First-principles data

Mo4NbTi (space group P4/mmm) by phonons alone in r²SCAN, at 300 K -> electron mean free path λ at 300 K (r2SCAN) 13.1 nm
PtBaP (space group P213) by phonons alone in r²SCAN, at 300 K -> electron mean free path λ at 300 K (r2SCAN) 4.9 nm
SnNb2B (space group P63/mmc) by phonons alone in r²SCAN, at 300 K -> electron mean free path λ at 300 K (r2SCAN) 7.3 nm
Re2TaHf (space group Fm-3m) by phonons alone in r²SCAN, at 300 K -> electron mean free path λ at 300 K (r2SCAN) 16.2 nm
LiSn2As2 (space group R-3m) by phonons alone in r²SCAN, at 300 K -> electron mean free path λ at 300 K (r2SCAN) 3.5 nm
AlZn2Li (space group P-3m1) by phonons alone in r²SCAN, at 300 K -> electron mean free path λ at 300 K (r2SCAN) 12.9 nm
RhMgH (space group I4/mmm) by phonons alone in r²SCAN, at 300 K -> electron mean free path λ at 300 K (r2SCAN) 23.8 nm
Al2YSi2 (space group P-3m1) by phonons alone in r²SCAN, at 300 K -> electron mean free path λ at 300 K (r2SCAN) 12.0 nm
C14 Laves phase Cd2Yb by phonons alone in r²SCAN, at 300 K -> electron mean free path λ at 300 K (r2SCAN) 10.1 nm
NaCl-type thorium monosulfide by phonons alone in r²SCAN, at 300 K -> electron mean free path λ at 300 K (r2SCAN) 9.8 nm
NaVB4 (space group P6/mmm) by phonons alone in r²SCAN, at 300 K -> electron mean free path λ at 300 K (r2SCAN) 38.1 nm
MgNa4Ge (space group P4/nmm) by phonons alone in r²SCAN, at 300 K -> electron mean free path λ at 300 K (r2SCAN) 16.0 nm
Zr2SbP (space group P63/mmc) by phonons alone in r²SCAN, at 300 K -> electron mean free path λ at 300 K (r2SCAN) 14.2 nm
Ag4Mg2BaGe2 (space group P4/mmm) by phonons alone in r²SCAN, at 300 K -> electron mean free path λ at 300 K (r2SCAN) 12.4 nm
Th3Be2Si3H (space group P-62m) by phonons alone in r²SCAN, at 300 K -> electron mean free path λ at 300 K (r2SCAN) 5.2 nm
Li2SrCu2As2 (space group R-3m) by phonons alone in r²SCAN, at 300 K -> electron mean free path λ at 300 K (r2SCAN) 16.9 nm
TaCaN2 (space group R-3m) by phonons alone in r²SCAN, at 300 K -> electron mean free path λ at 300 K (r2SCAN) 1.9 nm
Ca7Tl3N2 (space group Cmmm) by phonons alone in r²SCAN, at 300 K -> electron mean free path λ at 300 K (r2SCAN) 6.5 nm
Sn3PtBa (space group I4mm) by phonons alone in r²SCAN, at 300 K -> electron mean free path λ at 300 K (r2SCAN) 10.9 nm
Zr2Si2AsTe (space group P4/nmm) by phonons alone in r²SCAN, at 300 K -> electron mean free path λ at 300 K (r2SCAN) 10.7 nm
TiAsTe (space group Immm) by phonons alone in r²SCAN, at 300 K -> electron mean free path λ at 300 K (r2SCAN) 22.1 nm
NbN (space group P-62m) by phonons alone in r²SCAN, at 300 K -> electron mean free path λ at 300 K (r2SCAN) 27.7 nm
LaRh3C (space group Pm-3m) by phonons alone in r²SCAN, at 300 K -> electron mean free path λ at 300 K (r2SCAN) 18.1 nm
Ga2PdCa (space group Cmcm) by phonons alone in r²SCAN, at 300 K -> electron mean free path λ at 300 K (r2SCAN) 6.0 nm